Computed values

We ran HSE06 + transition-state theory with r²SCAN prefactors on interstitial O in amorphous InGaZnO4 (cooling rate of 270 × 10¹² K/s) (per-site values, averaged) (remark: a learned potential made the glass; not checked against measurements; it may sooner change its charge at some sites; a lower hop is often missed) and found that its log10 of the lowest-barrier hop's rate per second (charge -2, the spare oxide ion moves on, at 100 °C) is 2.0, its log10 of the lowest-barrier hop's rate per second (charge -2, the spare oxide ion moves on, at 250 °C) is 5.1 and its log10 of the lowest-barrier hop's rate per second (charge -2, the spare oxide ion moves on, at 400 °C) is 6.8.
We ran DD-PBE0 + transition-state theory with r²SCAN prefactors on an O vacancy in amorphous Sn-Zn oxide (Sn:Zn = 1:2) (mean over sites) (remark: a learned potential made the glass; not checked against measurements; in r2SCAN it would probably ionise first at most sites; a larger cell would probably lower r2SCAN's barrier at most sites) and found that its log10 of the lowest-barrier hop's rate per second (charge 0, the vacancy moves, at 100 °C) is -5.7, its log10 of the lowest-barrier hop's rate per second (charge 0, the vacancy moves, at 250 °C) is -0.1 and its log10 of the lowest-barrier hop's rate per second (charge 0, the vacancy moves, at 400 °C) is 3.0.
We ran DD-PBE0 + transition-state theory with r²SCAN prefactors on a molecule of N2 occupying an interstice in an amorphous oxide of In and Zn in the atomic ratio 1:1 (mean over sites beside voids) (remark: a learned potential made the glass; not checked against measurements; a lower hop is often missed; one hop doesn't show how mobile it is) and found that its log10 of the lowest-barrier hop's rate per second (charge 0, N2 moves to another place, at 100 °C) is -8.7, its log10 of the lowest-barrier hop's rate per second (charge 0, N2 moves to another place, at 250 °C) is -2.4 and its log10 of the lowest-barrier hop's rate per second (charge 0, N2 moves to another place, at 400 °C) is 1.0.
When an O vacancy holding two H in amorphous In-Ga-Zn oxide (In:Ga:Zn = 1:3:6) (mean over sites) is calculated with HSE06 (relaxed in HSE06) + transition-state theory with r²SCAN prefactors (remark: a learned potential made the glass; not checked against measurements; a larger cell would probably lower r2SCAN's barrier at some sites), the log10 of the lowest-barrier hop's rate per second (charge 0, from two H on metals to H2, at 100 °C) is -2.5, the log10 of the lowest-barrier hop's rate per second (charge 0, from two H on metals to H2, at 250 °C) is 2.0 and the log10 of the lowest-barrier hop's rate per second (charge 0, from two H on metals to H2, at 400 °C) is 4.5.
When hydrogen interstitial defect in a-In-Ga-O, In/Ga = 1/2 (per-site values, averaged) is calculated with HSE06 (relaxed in HSE06) + transition-state theory with r²SCAN prefactors (remark: a learned potential made the glass; not checked against measurements; in r2SCAN it would probably ionise first at some sites; leaves out hops that are too fast for the theory, which lowers the mean), the log10 of the lowest-barrier hop's rate per second (charge -1, H moves among the metals, at 100 °C) is 0.8.
We ran r²SCAN + transition-state theory on fluorine interstitial defect in a-Ga-Zn-O, Ga/Zn = 5/1 (per-site values, averaged) (remark: a learned potential made the glass; not checked against measurements; a lower hop is often missed; one hop doesn't show how mobile it is) and found that its log10 of the lowest-barrier hop's rate per second (charge -1, F moves to another place, at 100 °C) is 1.3, its log10 of the lowest-barrier hop's rate per second (charge -1, F moves to another place, at 250 °C) is 4.6 and its log10 of the lowest-barrier hop's rate per second (charge -1, F moves to another place, at 400 °C) is 6.4.
When oxygen vacancy in amorphous indium–silicon–zinc oxide (In:Si:Zn atomic ratio 3:1:2) (per-site values, averaged) is calculated with DD-PBE0 + transition-state theory with r²SCAN prefactors (remark: a learned potential made the glass; not checked against measurements), the log10 of the lowest-barrier hop's rate per second (charge +2, the vacancy moves, at 100 °C) is 3.1, the log10 of the lowest-barrier hop's rate per second (charge +2, the vacancy moves, at 250 °C) is 6.0 and the log10 of the lowest-barrier hop's rate per second (charge +2, the vacancy moves, at 400 °C) is 7.6.
We ran r²SCAN + transition-state theory on an interstitial H2 molecule in amorphous In-Ga-Zn oxide (In:Ga:Zn = 5:1:3) (mean over sites beside voids) (remark: a learned potential made the glass; not checked against measurements) and found that its log10 of the lowest-barrier hop's rate per second (charge 0, H2 moves to another place, at 100 °C) is -2.7, its log10 of the lowest-barrier hop's rate per second (charge 0, H2 moves to another place, at 250 °C) is 1.6 and its log10 of the lowest-barrier hop's rate per second (charge 0, H2 moves to another place, at 400 °C) is 4.0.
We ran HSE06 (relaxed in HSE06) + transition-state theory with r²SCAN prefactors on interstitial F in a non-crystalline In-Ga-Zn mixed oxide (In:Ga:Zn = 5:1:6 by moles of metal) (per-site values, averaged) (remark: a learned potential made the glass; not checked against measurements; a lower hop is often missed; one hop doesn't show how mobile it is) and found that its log10 of the lowest-barrier hop's rate per second (charge -1, F moves to another place, at 100 °C) is 0.6, its log10 of the lowest-barrier hop's rate per second (charge -1, F moves to another place, at 250 °C) is 4.2 and its log10 of the lowest-barrier hop's rate per second (charge -1, F moves to another place, at 400 °C) is 6.1.
When an O vacancy occupied by one H in amorphous indium–gallium–tin–zinc oxide with In:Ga:Sn:Zn = 2:1:1:2 (per-site values, averaged) is calculated with DD-PBE0 + transition-state theory with r²SCAN prefactors (remark: a learned potential made the glass; not checked against measurements; in r2SCAN it would probably ionise first at some sites), the log10 of the lowest-barrier hop's rate per second (charge +1, from H on metal to a hydroxyl, at 100 °C) is -3.6, the log10 of the lowest-barrier hop's rate per second (charge +1, from H on metal to a hydroxyl, at 250 °C) is 1.1 and the log10 of the lowest-barrier hop's rate per second (charge +1, from H on metal to a hydroxyl, at 400 °C) is 3.8.
We ran DD-PBE0 + transition-state theory with r²SCAN prefactors on oxygen interstitial defect in a-In-Ga-O, In/Ga = 1/5 (per-site values, averaged) (remark: a learned potential made the glass; not checked against measurements; a lower hop is often missed) and found that its log10 of the lowest-barrier hop's rate per second (charge -2, the spare oxide ion moves on, at 100 °C) is 1.0, its log10 of the lowest-barrier hop's rate per second (charge -2, the spare oxide ion moves on, at 250 °C) is 4.5 and its log10 of the lowest-barrier hop's rate per second (charge -2, the spare oxide ion moves on, at 400 °C) is 6.4.
We ran DD-PBE0 + transition-state theory with r²SCAN prefactors on a single H substituting for one O in amorphous In–W oxide of composition In:W = 5:1 (per-site values, averaged) (remark: a learned potential made the glass; not checked against measurements; in r2SCAN it would probably ionise first at some sites) and found that its log10 of the lowest-barrier hop's rate per second (charge +1, H moves among the metals, at 100 °C) is -3.6, its log10 of the lowest-barrier hop's rate per second (charge +1, H moves among the metals, at 250 °C) is 1.3 and its log10 of the lowest-barrier hop's rate per second (charge +1, H moves among the metals, at 400 °C) is 4.0.
When an interstitial N2 molecule in amorphous In-Ga-Zn oxide (In:Ga:Zn = 2:2:1) (mean over sites beside voids) is calculated with HISS + transition-state theory with r²SCAN prefactors (remark: a learned potential made the glass; not checked against measurements; a lower hop is often missed; one hop doesn't show how mobile it is), the log10 of the lowest-barrier hop's rate per second (charge 0, N2 moves to another place, at 100 °C) is -5.2, the log10 of the lowest-barrier hop's rate per second (charge 0, N2 moves to another place, at 250 °C) is -0.1 and the log10 of the lowest-barrier hop's rate per second (charge 0, N2 moves to another place, at 400 °C) is 2.7.
When chlorine interstitial defect in a-In-Zn-O, In/Zn = 1/5 (per-site values, averaged) is calculated with HISS + transition-state theory with r²SCAN prefactors (remark: a learned potential made the glass; not checked against measurements; a lower hop is often missed; one hop doesn't show how mobile it is), the log10 of the lowest-barrier hop's rate per second (charge -1, Cl moves to another place, at 100 °C) is -6.5, the log10 of the lowest-barrier hop's rate per second (charge -1, Cl moves to another place, at 250 °C) is -0.7 and the log10 of the lowest-barrier hop's rate per second (charge -1, Cl moves to another place, at 400 °C) is 2.5.
We ran HISS + transition-state theory with r²SCAN prefactors on hydrogen interstitial defect in a-In-Ta-O, In/Ta = 5/1 (per-site values, averaged) (remark: a learned potential made the glass; not checked against measurements; in r2SCAN it would probably ionise first at most sites) and found that its log10 of the lowest-barrier hop's rate per second (charge -1, H moves among the metals, at 100 °C) is -1.2, its log10 of the lowest-barrier hop's rate per second (charge -1, H moves among the metals, at 250 °C) is 2.9 and its log10 of the lowest-barrier hop's rate per second (charge -1, H moves among the metals, at 400 °C) is 5.3.
When O-site Cl in amorphous In-Zn mixed oxide ([In]:[Zn] = 1:2) (per-site values, averaged) is calculated with DD-PBE0 + transition-state theory with r²SCAN prefactors (remark: a learned potential made the glass; not checked against measurements; a lower hop is often missed; one hop doesn't show how mobile it is), the log10 of the lowest-barrier hop's rate per second (charge +1, Cl moves to another place, at 100 °C) is -13.5, the log10 of the lowest-barrier hop's rate per second (charge +1, Cl moves to another place, at 250 °C) is -5.9 and the log10 of the lowest-barrier hop's rate per second (charge +1, Cl moves to another place, at 400 °C) is -1.7.
We ran HSE06 + transition-state theory with r²SCAN prefactors on oxygen vacancy in amorphous gallium–tin–zinc oxide (Ga:Sn:Zn atomic ratio 1:2:4) (per-site values, averaged) (remark: a learned potential made the glass; not checked against measurements) and found that its log10 of the lowest-barrier hop's rate per second (charge +2, the vacancy moves, at 100 °C) is 4.5, its log10 of the lowest-barrier hop's rate per second (charge +2, the vacancy moves, at 250 °C) is 7.0 and its log10 of the lowest-barrier hop's rate per second (charge +2, the vacancy moves, at 400 °C) is 8.4.
When an interstitial H2 molecule in amorphous In-Ga-Zn oxide (In:Ga:Zn = 4:2:3) (mean over sites beside voids) is calculated with r²SCAN + transition-state theory (remark: a learned potential made the glass; not checked against measurements), the log10 of the lowest-barrier hop's rate per second (charge 0, H2 moves to another place, at 100 °C) is -5.7, the log10 of the lowest-barrier hop's rate per second (charge 0, H2 moves to another place, at 250 °C) is -0.5 and the log10 of the lowest-barrier hop's rate per second (charge 0, H2 moves to another place, at 400 °C) is 2.4.